compound & symmetry & system & functional & remark & result \\
\hline
Cu$_{6}$SbAsS$_{8}$ & Pm & ε$_{biax}$ = -1.2% in the (100) plane & DFT-PBE & - & longest distance from Cu to its first shell of neighbours 2.318 Å; strain normal to the (100) plane 0.738 % \\
CuZr & Cm & +1.2% biaxial strain in the (100) plane & DFT-PBEsol & - & longest distance from Cu to its first shell of neighbours 3.170 Å; strain normal to the (100) plane -1.847 % \\
Al$_{3}$CuNi$_{2}$ & Pm & ε$_{biax}$ = -0.75% in the (100) plane & DFT-PBEsol & - & longest distance from Cu to its first shell of neighbours 2.769 Å; strain normal to the (100) plane 0.913 % \\
Cu$_{3}$Ni$_{2}$Co & Pmmm & ε_[010] = -2%, uniaxial & DFT-PBE & - & longest distance from Cu to its first shell of neighbours 2.636 Å; mean transverse strain 0.846 % \\
Sn$_{4}$CuAu$_{3}$ & Pmma & ε_[001] = +2%, uniaxial & DFT-PBEsol & - & longest distance from Cu to its first shell of neighbours 2.728 Å \\
ordered CuInSe$_{1.5}$S$_{0.5}$ & C2 & ε_[010] = +1.6%, uniaxial & DFT-PBE & - & longest distance from Cu to its first shell of neighbours 2.464 Å \\
Cu$_{3}$Ba$_{2}$ScO$_{7}$ & Pmmm & pressurized to 2 GPa & DFT-PBEsol & - & longest distance from Cu to its first shell of neighbours 1.927 Å; change in volume -1.532 % \\
RhCu3 & Cmme & at 4 GPa & DFT-PBEsol & - & longest distance from Cu to its first shell of neighbours 3.072 Å; change in volume -2.074 % \\
CuCoNi2Al4 & Pmmm & +2% uniaxial strain along [010] & DFT-PBEsol & - & longest distance from Cu to its first shell of neighbours 2.527 Å; mean transverse strain -0.763 % \\
AgCu2Sn & Amm2 & +1.5% biaxial strain in the (100) plane & DFT-PBEsol & - & longest distance from Cu to its first shell of neighbours 3.134 Å \\
Cu$_{3}$Co & Pmmm & ε$_{biax}$ = +2% in the (001) plane & DFT-PBEsol & - & longest distance from Cu to its first shell of neighbours 2.552 Å; strain normal to the (001) plane -1.425 % \\
CuBaF$_{4}$ & Cmc2$_{1}$ & ε_[100] = -1%, uniaxial & DFT-PBEsol & - & longest distance from Cu to its first shell of neighbours 2.161 Å \\
CuPt$_{3}$ & Pmmm & - & DFT-PBE & - & longest distance from Cu to its first shell of neighbours 2.766 Å \\
Al$_{8}$Cu$_{6}$IrRu & Cmmm & ε_[100] = +0.5%, uniaxial & DFT-PBE & - & longest distance from Cu to its first shell of neighbours 3.108 Å; mean transverse strain -0.195 % \\
Al$_{2}$CuRu & Amm2 & - & DFT-PBEsol & - & longest distance from Cu to its first shell of neighbours 3.027 Å \\
ordered Cu$_{3}$Sn$_{0.5}$Ge$_{0.5}$ & Pmm2 & ε_[001] = +2%, uniaxial & DFT-PBE & - & longest distance from Cu to its first shell of neighbours 2.958 Å; mean transverse strain -0.753 % \\
Cu$_{3}$Au$_{2}$Co & P2/m & ε$_{biax}$ = +0.5% in the (001) plane & DFT-PBE & - & longest distance from Cu to its first shell of neighbours 2.756 Å; strain normal to the (001) plane -0.390 % \\
Sn$_{2}$NiCu$_{2}$Ag$_{3}$ & Amm2 & ε$_{biax}$ = -0.75% in the (010) plane & DFT-PBEsol & doubtful & longest distance from Cu to its first shell of neighbours 3.100 Å \\
Cu$_{2}$Ni$_{3}$Co$_{2}$ & Cm & ε_[001] = +0.8%, uniaxial & DFT-PBEsol & - & longest distance from Cu to its first shell of neighbours 2.562 Å; mean transverse strain -0.278 % \\
lithium cuprate (Li$_{2}$CuO$_{2}$) & C2/c & ε_[100] = -1.5%, uniaxial & DFT (LDA) & - & longest distance from Cu to its first shell of neighbours 1.814 Å \\
CuVBr$_{2}$F & P2/m & pressurized to 2.5 GPa & DFT-r2SCAN & - & longest distance from Cu to its first shell of neighbours 2.525 Å; change in volume -4.870 % \\
Ni3AgCu2Bi2 & Pmm2 & - & DFT-PBE & - & longest distance from Cu to its first shell of neighbours 2.902 Å \\
Al$_{2}$Cu$_{2}$SbPCl$_{2}$ & C2 & ε$_{biax}$ = -0.8% in the (100) plane & DFT-PBE & - & longest distance from Cu to its first shell of neighbours 2.183 Å; strain normal to the (100) plane 0.846 % \\
CuAuCsCl$_{3}$ & Ama2 & ε_[100] = -0.8%, uniaxial & DFT-PBE & - & longest distance from Cu to its first shell of neighbours 2.264 Å; mean transverse strain 0.180 % \\
AlInCu & Amm2 & ε_[100] = +1.5%, uniaxial & DFT-PBE & - & longest distance from Cu to its first shell of neighbours 2.840 Å; mean transverse strain -0.526 % \\
Sn$_{3}$Cu$_{2}$Au & Cm & ε$_{biax}$ = -0.75% in the (001) plane & DFT-r2SCAN & - & longest distance from Cu to its first shell of neighbours 2.916 Å; strain normal to the (001) plane 0.841 % \\
CuH$_{4}$CoO$_{4}$ & P-1 & ε_[100] = -1.6%, uniaxial & rVV10 & - & longest distance from Cu to its first shell of neighbours 2.035 Å; mean transverse strain 0.558 % \\
CuAl5 & Pmmn & at 3 GPa & DFT-r2SCAN & - & longest distance from Cu to its first shell of neighbours 2.805 Å; change in volume -2.944 % \\
Sn$_{2}$CuAu & Imm2 & ε_[010] = -1.5%, uniaxial & DFT-PBEsol & - & longest distance from Cu to its first shell of neighbours 2.832 Å; mean transverse strain 0.428 % \\
ordered Na$_{0.5}$Li$_{0.5}$CuSe & Immm & ε$_{biax}$ = +2% in the (001) plane & DFT-PBEsol & - & longest distance from Cu to its first shell of neighbours 2.259 Å; strain normal to the (001) plane -1.901 % \\
β-copper(II) pyrophosphate & - & ε$_{biax}$ = +1% in the (100) plane & DFT-PBEsol & not the ground state & longest distance from Cu to its first shell of neighbours 1.983 Å; strain normal to the (100) plane -0.675 % \\
Sn$_{2}$Cu$_{3}$Ag$_{3}$ & Pmm2 & ε$_{biax}$ = -1.5% in the (001) plane & DFT-PBEsol & - & longest distance from Cu to its first shell of neighbours 3.044 Å; strain normal to the (001) plane 2.541 % \\